Simulation summary

crystal	space group	system	method	remark	surface formation energy [J/m2]	experimental value
Co2NiSi3Ti3	Amm2	(110) face, thickness t = 7.0 Å	PBE	-	2.5	-
rock-salt ZrN	Fm-3m	(110) surface, 6.4 Å film	PBE	doubtful: it includes the strain energy of another functional's geometry	2.7	-
GeSSnTe	Cm	(010) face, thickness t = 8.4 Å	r2SCAN	doubtful: it includes the strain energy of another functional's geometry	0.2	-
Ni7RuSi4	C2/m	(100) face, thickness t = 15.2 Å	PBEsol	-	2.2	-
tetragonal diplatinum silicide	-	(100) face, thickness t = 9.8 Å	SevenNet-l3i5 (machine-learned potential)	doubtful	1.1	-
gold	Fm-3m	(111) face, thickness t = 11.8 Å	LDA	doubtful: it includes the strain energy of another functional's geometry	1.2	Au (Fm-3m): mean surface energy 1.39 J/m² (at the melting point)
gold trisulfide	Fdd2	(010) face, thickness t = 3.6 Å	PBE	-	0.5	-
Cd2Hg2S5Zn	Imm2	(100) face, thickness t = 6.1 Å	revPBE+D3	-	0.6	-
AgLiS	Cmcm	(100) face, thickness t = 9.0 Å	LDA	-	0.4	-
fluorite-type strontium dichloride	-	(111) face, thickness t = 8.0 Å	PBE	-	0.2	-
Mg2SSe	P3m1	(11-20) face, thickness t = 6.2 Å	PBE	-	0.5	-
wurtzite BeO	P63mc	(10-10) surface, 11.7 Å film	PBE	-	1.9	-
AuGe2Zn	Pmn21	(010) face, thickness t = 13.0 Å	LDA	doubtful: it includes the strain energy of another functional's geometry	0.7	-
Cu3Sn	P63/mmc	(0001) face, thickness t = 8.5 Å	LDA (VWN)	doubtful: it includes the strain energy of another functional's geometry	1.3	-
Au2Mn	I4/mmm	(001) face, thickness t = 17.2 Å	PBE	doubtful: it includes the strain energy of another functional's geometry	1.2	-
nickel monosilicide	Pmmn	(001) face, thickness t = 18.7 Å	PET-OMat-S (machine-learned potential)	-	1.9	-